Calculated properties

[HSE06 ΔSCF on r²SCAN+rVV10 geometries] hydroxylated monoclinic HfO₂(1̄11) surface (2.3 terminal OH/nm², 2.3 bridging OH/nm²), C atom (bonded to 2 H, C and Al; C-C 1.54 Å, C-Al 2.01 Å) of intact adsorbed AlEt3, coverage 0.76 per nm² (remark: its lab check passed, but had no case like this; a bond of the surface opens): C 1s BE (vs. E_vac of the adsorbate-free surface, one-point calibration to experiment) = 288.18 eV
[harmonic transition-state theory on RPBE//rev-vdW-DF2] reaction (Cp)* → cyclo[CCHCHCHCH]* + H* on Si-terminated IrSi(011) (axes b < a < c): log10 of the forward rate coefficient in s⁻¹ at 200 °C = 2.8, log10 of the forward rate coefficient in s⁻¹ at 300 °C = 4.7, log10 of the forward rate coefficient in s⁻¹ at 400 °C = 6.1, base-10 logarithm of the per-site reverse rate constant in s⁻¹ at 300 °C and unit coverages = 6.9
[DD-PBE0] O at an interstitial site in amorphous In-Ga-Zn oxide (In:Ga:Zn = 10:1:1 at. ratio), at a site where it rests at charge 0 as a peroxide ion, with O bonded to In at 2.13 Å, In at 2.20 Å, and O bonded to In at 2.14 Å, In at 2.29 Å, In at 2.47 Å (remark: a learned potential made the glass; not checked against measurements, and a related check on crystals missed; a single hole may be bound too weakly; one site in one model): (0/-1) charge transition level below the CBM = 1.01 eV, (-1/-2) charge transition level below the CBM = 1.11 eV, (0/-1) charge transition level above the VBM = 1.79 eV, (-1/-2) charge transition level above the VBM = 1.68 eV
[DD-PBE0 on HSE06 geometries] alpha-Al2O3 (R-3c), Cl on O's site next to a vacancy of O, charge 0, spin 1/2, about C1 symmetry, nucleus: Al with 2 O at 1.85 to 1.93 Å and 1 Cl at 2.27 Å, with the most spin: quadrupole coupling constant CQ(²⁷Al) = 14.9 MHz, net spin within the atom's Voronoi cell = 0.281 electrons
[r²SCAN with spin–orbit coupling + Boltzmann transport with a constant mean free path] A15 IrV₃, r2SCAN structure (remark: not checked against measurements): three-axis average of the transverse orbital MR at a field-mean free path product of 100 T nm = 1.1 %, three-axis average of the transverse orbital MR at a field-mean free path product of 1000 T nm = 42 %, three-axis-averaged longitudinal orbital magnetoresistance at Bλ = 100 T·nm = 0.15 %, three-axis-averaged longitudinal orbital magnetoresistance at Bλ = 1000 T·nm = 3.3 %
[r²SCAN+rVV10//rev-vdW-DF2] the reaction Al(CH3CH(CH2)CH3)F* → Al(CH3CH(CH2)CH3)* + F* on Al-terminated Al3Ta(110) (remark: this method puts whole depositions too far uphill): ΔEr (each adsorbed species calculated separately) = 0.74 eV
[harmonic transition-state theory on RPBE//rev-vdW-DF2] elementary step CH₃CH(CH₂)NC* + * → CH₃C(CH₂)NC* + H* on Ni(111): log10 of the forward rate coefficient in s⁻¹ at 200 °C = 5.1, log10 of the forward rate coefficient in s⁻¹ at 300 °C = 6.4, log10 of the forward rate coefficient in s⁻¹ at 400 °C = 7.3, base-10 logarithm of the per-site reverse rate constant in s⁻¹ at 300 °C and unit coverages = 5.8
[scalar-relativistic Hartree-Fock] neutral Ga atom interacting with a neutral Lu atom in vacuum, lowest electronic state found, head-on collision, by centre-of-mass energy (remark: not checked against measurements): classical turning point at 1000 eV = 0.655 angstrom, classical turning point at 3000 eV = 0.4789 angstrom
[r²SCAN+rVV10] bare AlN(10-10), band of the symmetric N-C stretch of CH3 bonded to N (mixed with the rock of CH3 bonded to N; one mode per cell) at the reacting site after the step SiMe3(NMe2) → SiMe3* + NMe2*, 0.9 nm² cell (remark: not checked against measurements; the product may have lower forms): infrared band strength per cell for out-of-plane polarisation = 15 km/mol
[PBE0-D3(BJ)] gas-phase reaction Zr(NEtMe)(OMe)3 → Zr(OMe)3 + NEtMe (remark: not checked against measurements): bond dissociation enthalpy (BDE) at 298 K = 340.6 kJ mol⁻¹, entropy of reaction, ΔS_rxn (T = 298 K, P = 1 bar) = 203 J/(mol K)
[transition-state theory on ωB97M-V//r²SCAN+rVV10 with a CCSD(T) cluster correction] Si(100)-(2×1) passivated with one H per dimer atom (two per dimer), etch step (*Si)2SiF2 + HF(g) + H2O(g) → (*Si)SiF3 + *SiH + H2O(g) (HF breaking the Si-Si back bond, with H2O as the proton's relay; once the site has reacted with 1 HF), 1.18 nm² cell (remark: r2SCAN+rVV10 missed its lab check on barriers): base-10 logarithm of the forward rate constant in s⁻¹ at 25 °C, with the adsorbed state as the initial state = -14.7, base-10 logarithm of the forward rate constant in s⁻¹ at 250 °C, with the adsorbed state as the initial state = -3.7, base-10 logarithm of the forward rate constant in s⁻¹ at 600 °C, with the adsorbed state as the initial state = 2.1
[rev-vdW-DF2 on r²SCAN+rVV10 geometries] one Au atom on unsupported monolayer h-BN with a hole formed by removing one N and its three neighbours, its 6 rim atoms each bonded to one H (remark: the same calculation in r2SCAN+rVV10 missed its lab check): E_ads at the most favorable site, referenced to the isolated atom, positive for binding = 0.50 eV, saddle-point energy for passing through, measured from the free-atom limit = 0.66 eV, energy of the most strongly bound site measured from the adatom state on the pristine sheet = -0.13 eV, energy at the top of the pass-through path measured from the adatom state on the pristine monolayer = 1.03 eV
[r²SCAN with spin–orbit coupling] ScCu2Si2 (I4/mmm) (remark: not checked against measurements): ρ₀λ product along a (constant mean free path approximation) = 18.4 ×10⁻¹⁶ Ω m², resistivity–mean free path product for transport along c, constant-λ approximation = 18.5 ×10⁻¹⁶ Ω m², product of bulk resistivity and electron mean free path, averaged over current directions, with constant mean free path = 18.4 ×10⁻¹⁶ Ω m²
[HSE06 (partly with r²SCAN force constants) + T-matrix and Boltzmann transport] zinc-blende GeSi (F-43m), Au on Si's site, ordered model, charge -1, no free-carrier scattering (remark: the same calculation in r2SCAN missed its lab check on dopants that give free carriers; rough, as its electronic state depends on the k-points; the real, disordered material conducts heat much less well; the force constants are rough): critical defect concentration for a 10% drop in κL at 300 K = 3.9e+17 cm^-3, critical defect concentration for a 50% drop in κL at 300 K = 1.1e+19 cm^-3
[r²SCAN on r²SCAN+rVV10 geometries] adsorbate-free Rh (111) facet, Cl atom (bonded to Ta, and to 2 Rh of the surface; one of 2 alike) of intact adsorbed TaCl5, coverage 1.01 per nm²: Q_Bader of Cl (ground state) = -0.49 e, Bader charge on core-ionised Cl, counting the hole's positive charge = -0.03 e, ΔN_Bader of the adsorbate (core-hole state minus ground state, overestimates charge transfer) = 0.67
[RPBE//r²SCAN+rVV10] bulk NiCl2 (R-3m), etch reaction NiCl2(s) + THF(g) → NiCl2(THF)(g) (remark: only r2SCAN+rVV10 has a lab check's verdict): overall reaction energy per atom removed = 0.49 eV